Calculated properties

ScHfN2 (P4/mmm), Zr substituting for Hf, 1 in 8
functional: r²SCAN
lattice parameter along the a axis: 3.193 angstrom
c-axis lattice parameter: 4.495 angstrom
doped-site bond distance d_avg, averaged over the 6 nearest neighbours: 2.284 angstrom
relative change in volume per atom: 0.324 %

FeGa (R-3m, rhombohedral), substitutional Ge on the Ga site (site 1 of 3), 1/13 substitution
functional: PBEsol
lattice parameter along the a axis: 12.23 angstrom
c-axis lattice parameter: 7.562 angstrom
doped-site bond distance d_avg, averaged over the 12 nearest neighbours: 2.497 angstrom
relative change in volume per atom: -0.227 %

Th2N2Se (P-3m1), S substituting for Se, 1 in 6
functional: r²SCAN
lattice parameter along the a axis: 4.037 angstrom
c-axis lattice parameter: 7.155 angstrom
doped-site bond distance d_avg, averaged over the 12 nearest neighbours: 3.326 angstrom
relative change in volume per atom: -0.707 %

PtRh3V2 (Cmmm, orthorhombic)
functional: r²SCAN
lattice parameter along the a axis: 3.833 angstrom
lattice constant b: 11.52 angstrom
c-axis lattice parameter: 3.734 angstrom
density ρ: 12.21 g/cm3
avg. NN distance rNN: 2.665 angstrom
average distance between Rh and its 12 nearest neighbours: 2.688 angstrom

Ag2La4HgSn (Pmmm)
functional: r²SCAN
lattice parameter along the a axis: 3.803 angstrom
lattice constant b: 7.749 angstrom
c-axis lattice parameter: 7.883 angstrom

Ir5SrZn7 (C2, monoclinic), substitutional Al on the Zn site (next to 4 Ir and 6 Zn), 1/14 substitution
functional: r²SCAN
lattice parameter along the a axis: 10.36 angstrom
lattice constant b: 8.565 angstrom
c-axis lattice parameter: 5.511 angstrom
doped-site bond distance d_avg, averaged over the 10 nearest neighbours: 2.700 angstrom
relative change in volume per atom: 0.081 %

Na2Se4SiZn (Fmm2, orthorhombic)
functional: PBEsol
lattice parameter along the a axis: 7.783 angstrom
lattice constant b: 7.787 angstrom
c-axis lattice parameter: 13.65 angstrom
density ρ: 3.654 g/cm3
avg. NN distance rNN: 2.446 angstrom
average distance between Zn and its 4 nearest neighbours: 2.480 angstrom

AgInSe3Zn (Cm, monoclinic), substitutional Ga on the In site, 1/6 substitution
functional: r²SCAN
lattice parameter along the a axis: 13.87 angstrom
lattice constant b: 4.132 angstrom
c-axis lattice parameter: 6.000 angstrom
doped-site bond distance d_avg, averaged over the 4 nearest neighbours: 2.440 angstrom
relative change in volume per atom: -1.284 %